Simulation summary

Within HSE06@PBE, CdSnO2 in P4mm is found to have a calculated band gap of 1.2 eV. CuNbO3 in R-3c was studied in SevenNet-l3i5 (machine-learned potential), where its elastic constant C44 equals 57.14 GPa, its highest zone-centre vibration of the computed cell equals 734.1 cm⁻¹, its Poisson's ratio (Hill average) equals 0.384, its longitudinal speed of sound in a polycrystal equals 6.708 km/s, its transverse speed of sound in a polycrystal equals 2.908 km/s and its elastic Debye temperature equals 433.9 K. CuMn2BiTe4 in Cm (biaxially strained by +1.5% in the (010) plane) was studied in GGA-PBE, where its largest spin moment on one atom equals 4.156 μB, its energy relative to the unstrained cell equals 2.342 meV/atom and its mean in-plane stress, positive in tension equals 0.764 GPa. AgAlB4C4 in P2/m (+1% uniaxial strain along [001], other dimensions held) was studied in GGA-PBE, where its mean distance to the nearest neighbour equals 1.688 Å, its shortest distance from C to its first shell of neighbours equals 1.547 Å and its longest distance from C to its first shell of neighbours equals 1.638 Å. Within optB88-vdW, KH2PO3S in Cm (biaxially strained by +0.5% in the (010) plane) is found to have a mean electron mass of 0.46 m_e. BaHfFe2Si2 in P4mm (biaxially strained by +1.6% in the (100) plane) was studied in WC, where its calculated band gap equals 0.0 eV. Within PBE+U, Na7VO6 in R3 is found to have a net moment of 0.0 μB/atom. Within EAM (force field), Co4FePt3 in I4/mmm is found to have a bulk modulus of 206 GPa. Within SevenNet-l3i5 (machine-learned potential), CoCu in Cm (remark: without LO-TO splitting) is found to have a top optical phonon of 284 cm-1. Be12V in I4/mmm was studied in SevenNet-0 (machine-learned potential), where its volume equals 8 Å³/atom. FeYAsS in P4/nmm (antiferromagnetic order between adjacent (110) planes) was studied in GGA-PBE, where its net moment equals 0.0 μB/atom. Within r2SCAN+D3(BJ), TaTi2SnSe8 in P2/m is found to have a calculated band gap of 0.0 eV.